HISS gives BaGd₂O₃ (C2/m, monoclinic) a density of states within about 0.4 eV of the Fermi level of 0.281 states/eV per atom and a largest spin moment on one atom of 7.009 μB.

DFT (r2SCAN) predicts that Pb7Ge4Si (P3m1) has a density of states within about 0.4 eV of the Fermi level of 0.328 states/eV per atom.

rev-vdW-DF2 predicts that CaPd₂As₄ (I4/mmm, tetragonal) has a density of states within about 0.4 eV of the Fermi level of 0.391 states/eV per atom and a highest zone-centre vibration of the computed cell of 269.4 cm⁻¹.

hybrid DFT (HSE06) gives Ba₁₀InGa (I4/mmm, tetragonal) a density of states within about 0.4 eV of the Fermi level of 1.199 states/eV per atom, a highest zone-centre vibration of the computed cell of 96.81 cm⁻¹ and an energy of mixing from Ba5Ga and Ba5In in the P4/mmm structure of 3.384 meV/atom.